First-principles data

Task: estimate the DFT-r2SCAN result for MgPtSi [Pnma, #62].
Answer: magnetic moment 0.00 μB per atom

Q: What does r²SCAN+rVV10 give for AcPt2Pb [Imma]?
A: The magnetic moment is 0.00 μB per atom.

Task: estimate the DFT-r2SCAN result for AlSi₃₈BC₃₈N₂ [Pm, #6].
Answer: magnetic moment 0.00 μB per atom

Task: estimate the r²SCAN+rVV10 result for KAg [R-3m].
Answer: magnetic moment 0.00 μB per atom

Task: estimate the DFT-r2SCAN result for ScReB₄ [Cmmm, #65].
Answer: magnetic moment 0.00 μB per atom

Q: What does DFT-r2SCAN give for Ce₃Pa₁₇ [P4/mmm, #123]?
A: The magnetic moment is 0.00 μB per atom.

Task: estimate the DFT-r2SCAN result for rocksalt barium monosulfide.
Answer: magnetic moment 0.00 μB per atom

Q: What does r²SCAN+rVV10 give for CoTiTe [F-43m]?
A: The magnetic moment is 0.19 μB per atom.